At the r2SCAN+rVV10 level, orthorhombic Br7Np2Rb (Cmmm, no. 65) shows a volume per atom of 36 Å³ per atom.
At the r2SCAN shifted to the HSE06 gap level, monoclinic Ag2F8HgRu (P2/m, no. 10) shows a n(589 nm) at 39° from the a axis of 1.78, a refractive index n along [010] at λ = 589 nm of 1.85 and a refractive index at 589 nm at 42° to the c axis of 2.04.